First-principles data

Calculations on TiPdAg [I4mm, tetragonal] with DFT-r2SCAN yield a σ$_{abs}$/V for a small spherical nanoparticle in water at λ = 400–700 nm of 12 μm²/μm³ and a σ$_{abs}$/V for a small spherical nanoparticle in water at λ = 700–1350 nm of 4.9 μm²/μm³.
Calculations on Ti$_{4}$BC$_{2}$ [Cmcm, orthorhombic] with DFT-r2SCAN (remark: metallic, and in good metals electrons carry most of the heat) yield a B/G of 1.56, a longitudinal sound velocity of 9.11 km s⁻¹, a shear wave velocity of 5.36 km s⁻¹, a Debye velocity of 5.94 km s⁻¹, a Θ$_{D}$ of 782 K and a minimum lattice thermal conductivity of 2.2 W m-1 K-1.
Calculations on SbTe$_{3}$ [Pmmm, orthorhombic] with r²SCAN+rVV10 yield a Sb 5s orbital occupancy per atom of 1.8, a centre of gravity of the occupied Sb 5s states with respect to the Fermi energy of -9.23 eV, a Sb 5p orbital occupancy per atom of 3.0, a centre of gravity of the occupied Sb 5p states with respect to the Fermi energy of -3.55 eV, a Te 5s orbital occupancy per atom of 1.9 and a centre of gravity of the occupied Te 5s states with respect to the Fermi energy of -11.45 eV.
With DFT-r2SCAN, we obtain for PtAu3 [C2/m] a plasma energy ħω_p of 6.71 eV, an rms electron group velocity at E$_{F}$ of 8.86 ×10⁵ m/s, a ρ$_{0λ}$ product of 10.2 ×10⁻¹⁶ Ω m², an ω$_{p}$,min of 6.42 eV, a max. plasma freq. of 6.89 eV and a resistivity scaling figure of merit ρλ for the best axis of 8.97 ×10⁻¹⁶ Ω m².
Calculations on Cs2NiMnBr6 [R-3m] with r²SCAN+U+rVV10 yield a volume magnetization μ$_{0M}$ of 0.12 T.
With DFT-r2SCAN, we obtain for LaMg4Pt [Pmma] an ε$_{1}$ at 633 nm of -12 and an Im(ε) at 633 nm of 16.
Calculations on Ba$_{2}$AgTe [Cmcm, orthorhombic] with r²SCAN+rVV10 yield an intensity reflection coefficient at 450 nm of 23 %, an intensity reflection coefficient at 550 nm of 17 %, an intensity reflection coefficient at 633 nm of 29 % and an intensity reflection coefficient at 650 nm of 30 %.
With DFT-r2SCAN, we obtain for Zn$_{2}$InGa$_{6}$ [P4/mmm, tetragonal] a ρλ product along the least favorable axis of 9.29 ×10⁻¹⁶ Ω m².